Calculated properties

According to optB88-vdW//rev-vdW-DF2, the reaction CH2C(CH)O* + O* → CH2C(C)O* + OH* on Ru(0001) (remark: the same calculation in rev-vdW-DF2 missed its lab check) has a ΔE‡ from the separately adsorbed reactants of 1.57 eV.
At the rev-vdW-DF2 level, the reaction MoH(NH2)Cp2* + H* → Mo(NH2)Cp2* + H2* on Mo/N-terminated β-Mo2N(001) (remark: this method missed its lab check; further bonds break past the saddle) shows a ΔE‡ from the separately adsorbed reactants of 1.28 eV.
According to RPBE//rev-vdW-DF2, the reaction NH3* + Cl* → NH2* + HCl* on Mo/Si-terminated tetragonal MoSi2(110) has a ΔE‡ from the separately adsorbed reactants of 1.67 eV.
According to rev-vdW-DF2, the reaction CoCp(CO)2* + H* → Co(CO)2* + CpH* on Al/Co-terminated CoAl(110) (remark: this method missed its lab check; the program warned about an electronic state; only an estimate, as no saddle converged) has a ΔE‡ from the separately adsorbed reactants of 1.45 eV.
According to r2SCAN+rVV10//rev-vdW-DF2, the reaction CH₃CHO* + O* → CH₃CO* + OH* on the Mo(110) surface (remark: the same calculation in rev-vdW-DF2 missed its lab check; a lower path, on which other bonds change too, may exist) has a ΔE‡ from the separately adsorbed reactants of 1.57 eV.
At the r2SCAN+rVV10//rev-vdW-DF2 level, cyclo[CCCH₂CHCHCHCH₂CH]* + O* → cyclo[CCCH₂CHCHCCH₂CH]* + OH* on Rh(111) (remark: the same calculation in rev-vdW-DF2 missed its lab check; the slab's lower magnetic state isn't used) shows a ΔE‡ from the separately adsorbed reactants of 1.57 eV.
According to r2SCAN+rVV10//rev-vdW-DF2, the reaction CH₃C(CH)N* + O* → CH₃C(C)N* + OH* on the Co(0001) surface (remark: the same calculation in rev-vdW-DF2 missed its lab check) has a ΔE‡ from the separately adsorbed reactants of 1.26 eV.
According to rev-vdW-DF2, the reaction TiBr4* + Si* → TiBr3* + SiBr* on Si-terminated C49-TiSi2(021) (axes a < c < b) (remark: this method missed its lab check; the path may rise further; only an estimate, as no saddle converged) has a ΔE‡ from the separately adsorbed reactants of 0.16 eV.
According to r2SCAN+rVV10//rev-vdW-DF2, the reaction NH* + O* → OH* + N* on Si-terminated CoSi2(111) (remark: the same calculation in rev-vdW-DF2 missed its lab check) has a ΔE‡ from the separately adsorbed reactants of 0.72 eV.
At the RPBE//rev-vdW-DF2 level, SiCl* + H* → HCl* + Si* on the mixed cobalt–silicon-terminated (100) surface of CoSi shows a ΔE‡ from the separately adsorbed reactants of 1.06 eV.
According to r2SCAN+rVV10//rev-vdW-DF2, TaCl₅* + H* → TaCl₄* + HCl* on Si-terminated TaSi₂(101̄2) (remark: the same calculation in rev-vdW-DF2 missed its lab check) has a ΔE‡ from the separately adsorbed reactants of 1.78 eV.
According to RPBE//rev-vdW-DF2, chlorine transfer from adsorbed bis(cyclopentadienyl)scandium chloride to adsorbed AlCl₂ giving surface-bound ScCp2 and AlCl₃ on Al₃Sc(111) terminated by aluminum and scandium (remark: the top lies below the separated reactants or products) has a ΔE‡ from the separately adsorbed reactants of 0.67 eV.